DFT (r2SCAN) run on ZnMg2O3 (P-3m1), -1.6% biaxial strain in the (0001) plane finished: energy relative to the unstrained cell = 6.566 meV/atom, mean in-plane stress, positive in tension = -6.730 GPa
PBE+D3(BJ) run on tetragonal bismuthyl chloride (P4/nmm), +1% uniaxial strain along [001] finished: energy relative to the unstrained cell = 0.117 meV/atom, uniaxial stress, positive in tension = 0.363 GPa
MACE-MPA-0 (machine-learned potential) run on HfSe2 (hafnium(IV) selenide), freestanding sheet, +2.4% uniaxial strain in its plane, at right angles to a shortest lattice vector finished: energy relative to the unstrained cell = 4.566 meV/atom, uniaxial stress, positive in tension = 1.436 N/m
DFT (PBE) run on Re2YSiC (Cmcm), -2% biaxial strain in the (001) plane (remark: doubtful) finished: energy relative to the unstrained cell = 14.78 meV/atom